crystal & symmetry & system & theory & remark & result \\
\hline
rutile TiO2 with 2 In for Ti and 2 Sb for Ti in 8 formula units & - & lowest arrangement found, stress-free, space group C2/m, the ideal rutile cell's axes a ≤ b, single domain at 0 K and fixed strain & r2SCAN+rVV10 with PBEsol's Born charges and ε∞ & this method missed its lab check; a very soft mode makes the permittivity uncertain along one axis; functionals disagree over twofold along one direction; functionals disagree on whether it's polar; undoped rutile TiO2 comes out much too soft & mean static dielectric constant ε0 770; static dielectric constant along a 24.8; b-axis static k value 24.8; static permittivity εc 2270 \\
indium gallium zinc oxide & R3m, No. 160 & Hf_Ga defect, modeled as ordered, q = +1 defects at 1E20/cm³, no phonon scattering by electrons or holes & HSE06 (partly with r2SCAN force constants) + T-matrix and Boltzmann transport & the same calculation in r2SCAN missed its lab check on dopants that give free carriers; the defect's scattering is probably a little low; the real, disordered material conducts heat much less well & average phonon-defect scattering rate at 0.5 THz 0.017 ns⁻¹; average phonon-defect scattering rate at 1 THz 0.32 ns⁻¹; average phonon-defect scattering rate at 1.5 THz 2.1 ns⁻¹; average phonon-defect scattering rate at 2 THz 9.7 ns⁻¹; average phonon-defect scattering rate at 3 THz 45 ns⁻¹; average phonon-defect scattering rate at 4 THz 43 ns⁻¹ \\
added hydrogen atom in amorphous TaN & - & one simulated sample, most stable site, local environment of Ta at 1.90, 1.94 and 1.98 Å, neglecting zero-point motion & RPBE on rescaled r2SCAN geometries & not checked against measurements; a learned potential made the glass & solution energy per atom at the most stable site relative to H2 gas -0.11 eV \\
HfO2 (polar orthorhombic Pca2₁) doped with La on 6.25% of the cation sublattice and charge-balanced by vacancies on 1.56% of O sites & - & stress-free, Hf30La2O63 SQS supercell, one configuration & r2SCAN+rVV10 & not checked against measurements & mean electronic dielectric constant 4.71 \\
the gas-phase dissociative ionization e⁻ + TiHF2 → TiF2⁺ + H + 2 e⁻ & - & - & ωB97M-V//ωB97X-D3(BJ) & not checked against measurements & Eth (thermochemical, 0 K) 10.64 eV \\
amorphous Si2N2O slab bearing NH2 (1.7 nm⁻²), OH (3.4 nm⁻²) and NH (3.4 nm⁻²) & - & reaction BuSH → SBu* + H* (by S-H scission, opening one of the surface's Si-N bonds; BuSH = butanethiol), 1.18 nm² supercell & r2SCAN+rVV10 & one patch of a glass that a learned potential made; the slab has a lower form & dTS(H–N) of the bond formed in the reaction 1.15 Å; dTS(S–Si) of the bond formed in the reaction 3.08 Å; dTS(S–H) of the bond cleaved in the reaction 1.86 Å; dTS(N–Si) of the bond cleaved in the reaction 1.85 Å; lower bound on the imaginary frequency of the transition state 192 cm-1 \\
H-capped (001) face of silicon with 2×1 periodicity & - & band of the Si-H stretch of SiH2 bonded to two Si (the higher in wavenumber of 2 such; one mode per cell) at the reacting site before the step H* + H* → H2(g) (with both atoms from the first of two neighbouring top atoms that aren't dimerised (SiH-H and GeH-H); each site atom also has an outer H), cell area 2.4 nm² & rev-vdW-DF2 & - & ω_harm 2127 cm-1 \\
CH3C(CH2)CH3 adsorbed on Ru/Si-terminated CsCl-type RuSi(110) & - & - & RPBE//rev-vdW-DF2 & the same calculation in rev-vdW-DF2 missed its lab check & adsorption energy, with more negative values meaning stronger binding 0.25 eV; E_f (vs. CH4(g), H2(g)) 3.93 eV \\
gas-phase dissociative ionization e⁻ + PCl2(NEtMe) → PCl(NEtMe)⁺ + Cl + 2 e⁻ & - & - & r2SCAN-D4//ωB97X-D3(BJ) & not checked against measurements & Eth (thermochemical, 0 K) 10.03 eV \\
germanium & - & Li_Ge defect, -3 charge state, Li relaxes to an interstitial-like position next to the vacated site & HSE06 & rough, as its electronic state depends on the k-points & distance r(Li–Ge) to the 3 nearest Ge atoms adjacent to Li or to its site before relaxation 2.48 Å; lithium–germanium separation for the 4th to 6th nearest Ge atoms in the combined coordination environment of Li and its original site 2.66 Å; lithium–germanium separation for the 7th to 8th nearest Ge atoms in the combined coordination environment of Li and its original site 3.07 Å; d(Li–Ge) for the 9th closest Ge atom among the neighbours of Li and of its initial site 3.92 Å; lithium–germanium separation for the 10th to 12th nearest Ge atoms in the combined coordination environment of Li and its original site 5.66 Å \\
electron-impact fragmentation of SiH(SiH3)2 gas into the cation Si(SiH3)2⁺ and the atomic anion H⁻ & - & - & PBE0-D3(BJ)//ωB97X-D3(BJ) & not checked against measurements & Eth (thermochemical, 0 K) 10.27 eV \\
octafluorocyclobutane adsorbed on bare NiSi(010), in the setting Pnma, whose b is the shortest axis & - & coverage 0.89 per nm², reacted: split into C4F6 (unbound) and 2 × F (on Si), 2 C-F bonds opened & r2SCAN+rVV10 & not checked against measurements; the thin slab distorts; the surface is metastable, as it has a lower form; other products may be lower & energy change on reactive adsorption of the gas-phase molecule (negative if exothermic) -4.18 eV \\
P4mm PbTiO3(001) slab between two SrO-terminated SrRuO3(001) electrodes held at the same potential & - & 21 cation planes thick, ending in TiO2, cubic perovskite SrRuO3 strained to fit the film, abrupt single-domain model, planes counted from the interface that the polarization points away from & r2SCAN+rVV10 & not checked against measurements & mean net Bader charge on the cations of cation layer 7 2.32 e; mean net Bader charge on the cations of cation layer 8 1.44 e; mean net Bader charge on the cations of cation layer 9 2.32 e; mean net Bader charge on the cations of cation layer 10 1.44 e; mean net Bader charge on the cations of cation layer 11 2.32 e; mean net Bader charge on the cations of cation layer 12 1.44 e \\
perovskite SrTiO3 with 2 Sc for Ti and 1 O vacancy in 4 formula units & - & lowest arrangement found, stress-free, space group Cm, pseudocubic axes a ≤ b ≤ c & PBEsol on r2SCAN+rVV10 geometries & this method missed its lab check & ion-clamped dielectric constant in the a direction 4.76; b-axis optical permittivity 4.77; high-frequency dielectric constant along c 4.57 \\
gas-phase ligand exchange Ir(acac)(cod) + BH3 → IrH(cod) + BH2OC(CH3)(CHC(CH3)(O)) & - & acac: acetylacetonate, cod: 1,5-cyclooctadiene & transition-state theory with Eckart tunneling on ωB97M-V//ωB97X-D3(BJ) & not checked against measurements; overstated, as the saddle lies below the reactants; the pair may be trapped as a complex & log10 of the high-pressure-limit rate constant (cm³ molecule⁻¹ s⁻¹) at 100 °C -10.3; log10 of the high-pressure-limit rate constant (cm³ molecule⁻¹ s⁻¹) at 200 °C -10.0; log10 of the high-pressure-limit rate constant (cm³ molecule⁻¹ s⁻¹) at 300 °C -10.3; log10 of the high-pressure-limit rate constant (cm³ molecule⁻¹ s⁻¹) at 400 °C -10.7 \\
[Au(C2H9N2)(OH)]+ in water & - & linear, singlet, ligand bound by 1 amine N, protonated at amine N; ligand, in any protonation state: ethylenediamine & ωB97M-V/SMD//B3LYP-D4 with no outer waters & - & q_IAO(Au) 0.46 e; intrinsic atomic orbital charge on the ethylenediamine ligand 1.23 e; IAO charge on the hydroxide ligand -0.69 e; charge of the most positive hydrogen atom in the intrinsic atomic orbital basis 0.395 e \\
bond scission in Mo(NH3)Cl5* to give MoCl5* and NH3* on a β-Mo2N(001) slab terminated by Mo and N atoms & - & - & optB88-vdW//rev-vdW-DF2 & the same calculation in rev-vdW-DF2 missed its lab check; only an estimate, as no saddle converged & activation barrier relative to the adsorbed reactant 0.51 eV \\
GeAsSe & Pnna & interstitial O & r2SCAN+rVV10 with HSE06 band edges & a lower state may be missing; such peaks were too low in GaN & photoluminescence peak energy for radiative recombination of a valence-band hole with the defect in charge state -2 0.86 eV \\
P42/nmc Sr:ZrO2 (6.25% Sr on the cation sublattice, 3.12% compensating V_O on the O sublattice, dopants filling adjacent (010) cation planes in sequence, indexed in the polar-phase cell) & - & no applied stress or strain, modeled with a Zr30Sr2O62 cell & r2SCAN+rVV10 & - & mean BEC of Sr 2.62 e; mean BEC of Zr 5.40 e; mean BEC of O -2.70 e \\
single Cu adatom at a B-type step on Cu(111) with Ru in every other edge site & - & - & transition-state theory on PBEsol & the same calculation in r2SCAN+rVV10 missed its lab check on barriers; the added element's arrangement is assumed; only a scale, as the barrier is under 3 kT & Γ_hop per path on the terrace at 25 °C 1.9e+11 s⁻¹; Γ_hop per path on the terrace at 100 °C 3e+11 s⁻¹; Γ_hop per path on the terrace at 250 °C 5e+11 s⁻¹; Γ_hop per path on the terrace at 400 °C 6.8e+11 s⁻¹ \\
an O vacancy with added NH near the interface of amorphous Al2O3 on amorphous InGa3Zn2O8 & - & 0.3 Å into the amorphous InGa3Zn2O8 from interface 1 & HISS & one site in one model; the passivant doesn't stay bonded at the defect; the same calculation in HSE06 missed its lab check & defect level (+2/+1) above EV of a-InGa3Zn2O8 1.25 eV; defect level (+1/0) above EV of a-InGa3Zn2O8 1.60 eV \\
WZ GaN(0001) between (0001)-oriented ruthenium plates with no voltage across them & - & 8 cation planes thick, hcp Ru strained to fit the film, abrupt single-domain model & LDA on r2SCAN+rVV10 geometries & the same calculation in r2SCAN+rVV10 missed its lab check; includes any change in the interface's bonding & change in electron Schottky barrier height on polarization reversal (P away from minus toward the electrode) -0.53 eV \\
amorphous In2O3 & - & In atom (bonded to 5 O; 3.22 Å from the defect) at an O vacancy holding one H (charge +1; as H on metal; the missing O was bonded to 3 In; nearest metals In at 2.0 Å, In at 2.2 Å, In at 2.5 Å, In at 3.2 Å and In at 3.7 Å) & r2SCAN & not checked against measurements; a learned potential made the glass; without the cell's charged background, about 0.2 eV higher per unit of positive charge; with the core hole its sign may differ & initial-state chemical shift of the In 1s binding energy from its mean in the defect-free film 0.31 eV; ΔEB(In 1s, initial state) with respect to the same site in the defect-free cell 0.03 eV \\
tetragonal polymorph of ZrO2 (P42/nmc) with tin replacing 37.5% of the host cations & - & stress-free, Zr20Sn12O64 SQS supercell, one configuration & r2SCAN & the same calculation in r2SCAN+rVV10 missed its lab check; the monoclinic phase is strongly distorted & energy relative to the m-phase 55.0 meV per formula unit \\
gas-phase EI fragmentation pathway MoF5(NH2) + e⁻ → [MoF5]⁺ + NH2 + 2e⁻ & - & - & PBE0-D3(BJ)//ωB97X-D3(BJ) & not checked against measurements & Eth (thermochemical, 0 K) 12.18 eV \\
SiOCH, modeled as methylated amorphous SiO2 with 2.8 Si-CH3 and 1.4 OH per nm² & - & reaction [C4H10O3P]* + Ru(tmm)(CO)3 → [C4H10O3P]Ru(tmm)(CO)2* + CO (Ru(tmm)(CO)3 = tricarbonyl(trimethylenemethane)ruthenium) at a full inhibitor layer of butylphosphonic acid (bound by BuPO3H2 + OH* → PC4H10O3* + H2O; 0.7 per nm²), 1.45 nm² supercell & rev-vdW-DF2//r2SCAN+rVV10 & not checked against measurements; an unconfirmed saddle; one patch of a glass that a learned potential made; the slab may have a lower form & ΔETS (vs. separated reactants) 1.32 eV; Ea from the adsorbed state 1.83 eV \\
HfO2 (amorphous, 6.7 surface OH per nm²) & - & surface Hf atom (bonded to 5 O, and to O of the adsorbate; 2.4 Å below the adsorbate-free surface's top heavy atom) beside reacted HCHO (turned into CH3O2 (with OH from the slab, on Hf)), surface concentration Γ = 0.84 nm⁻² & HSE06 ΔSCF on r2SCAN+rVV10 geometries & its lab check passed, but had no case like this; one small patch, and a learned potential made the glass; other products may be lower; less sure for a transition metal in a compound & Hf 4f7/2 binding energy shift relative to the substrate peak 0.41 eV \\
Ga dangling bond (backed by two As and one O) with added Cl near the interface of Al2O3 on cation-terminated In0.5Ga0.5As(001) & - & 0.4 Å into the In0.5Ga0.5As from interface 1, its upper cation-terminated (001) face against Al2O3 & HSE06 & one site in one model & total spin magnetization in charge state 0 0.00 μB; length of the shortest bond formed by the Cl atom, with Ga, charge state 0 2.259 Å; atomic charge of Cl in the intrinsic atomic orbital basis, charge state 0 -0.26 e \\
ZnTe & F-43m & interstitial N & HSE06 & - & minimum N–Zn interatomic distance in charge state +1 1.92 Å; minimum N–Zn interatomic distance in charge state 0 1.94 Å; minimum N–Zn interatomic distance in charge state -1 1.88 Å; minimum N–Zn interatomic distance in charge state -3 1.94 Å \\
amorphous Al2O3 with 7.2 F per nm² & - & F atom (bonded to C, and to Al of the surface) of intact adsorbed CHF3, coverage 0.90 per nm² & r2SCAN+rVV10 & one small patch, and a learned potential made the glass; the surface is metastable, as it has a lower form & bond distance R(F–C) 1.45 Å; F–Al bond length to the surface 2.02 Å; Δz above the uppermost heavy atom of the adsorbate-free surface 0.1 Å \\
CH3CHC adsorbed on Si-terminated TiSi(210) (axes b < c < a) & - & - & RPBE//rev-vdW-DF2 & the same calculation in rev-vdW-DF2 missed its lab check & E_f (vs. CH4(g), H2(g)) 3.66 eV \\
aqueous Si–O bond hydrolysis in the SiGe oxide cluster model Si(OH)3-OGe(OH)3 & - & pure water, 3 explicit water molecules added, via the associative pathway & ωB97M-V/SMD//B3LYP-D4 & this method missed its lab check; the change with temperature is unreliable & Gibbs free energy barrier at 80 °C (largest rise from the reactants or any preceding minimum) 92.0 kJ/mol; lg(k/s⁻¹) per bond from Eyring theory in pure H2O at 80 °C -0.7; Gibbs free energy barrier at 160 °C (largest rise from the reactants or any preceding minimum) 110.3 kJ/mol; lg(k/s⁻¹) per bond from Eyring theory in pure H2O at 160 °C -0.3 \\